SevenNet-0 (machine-learned potential) run on GaAlBAs3 [P3m1] finished: lowest q = 0 optical phonon frequency ν_opt (minus sign if imaginary) = 60.44 cm⁻¹
PET-OMAD-S (machine-learned potential) run on Ba2SrMg2P4 [C2/m, no. 12] finished: lowest q = 0 optical phonon frequency ν_opt (minus sign if imaginary) = 76.39 cm⁻¹
HISS run on ScZn5 [F-43m] finished: lowest q = 0 optical phonon frequency ν_opt (minus sign if imaginary) = 80.51 cm⁻¹
r²SCAN+rVV10 run on Sn2PbGeSe2Te2 [Pm, no. 6], (001) plane strained biaxially by -0.8% finished: lowest q = 0 optical phonon frequency ν_opt (minus sign if imaginary) = 23.64 cm⁻¹
PBEsol run on 1:2 ordered perovskite barium magnesium tantalate finished: lowest q = 0 optical phonon frequency ν_opt (minus sign if imaginary) = 95.26 cm⁻¹, directionally averaged lattice thermal conductivity κ_L at room temperature = 5.061 W m-1 K-1, lattice thermal conductivity perpendicular to the c axis at room temperature = 5.333 W m-1 K-1, lattice thermal conductivity parallel to c (300 K) = 4.518 W m-1 K-1, average lattice thermal conductivity of the isotopically pure crystal at room temperature = 5.085 W m-1 K-1
MACE-MPA-0+D3(BJ) (machine-learned potential) run on As4Se3 (tetraarsenic triselenide) [R-3m, no. 166] finished: lowest q = 0 optical phonon frequency ν_opt (minus sign if imaginary) = 50.40 cm⁻¹
HSE06 run on β-MgAgSb [P4/nmm], +2.25% biaxial strain in the (100) plane finished: lowest q = 0 optical phonon frequency ν_opt (minus sign if imaginary) = 38.38 cm⁻¹
SevenNet-0 (machine-learned potential) run on WFe5 [P-62m, no. 189] finished: lowest q = 0 optical phonon frequency ν_opt (minus sign if imaginary) = 108.5 cm⁻¹
r2SCAN run on Li3LaSb2 [P-3m1, no. 164], cell parameters taken from Li3LaBi2 finished: lowest q = 0 optical phonon frequency ν_opt (minus sign if imaginary) = 81.05 cm⁻¹
rVV10 run on Cl3F [Cmc2_1, no. 36], pressure: 6 GPa finished: lowest q = 0 optical phonon frequency ν_opt (minus sign if imaginary) = -25.36 cm⁻¹
Stillinger-Weber (force field) run on ZnTe (zinc telluride) [P6_3mc, no. 186], pressure: 2 GPa finished: lowest q = 0 optical phonon frequency ν_opt (minus sign if imaginary) = 28.35 cm⁻¹
r2SCAN run on CaIr3B [Pm-3m, no. 221] finished: lowest q = 0 optical phonon frequency ν_opt (minus sign if imaginary) = 64.23 cm⁻¹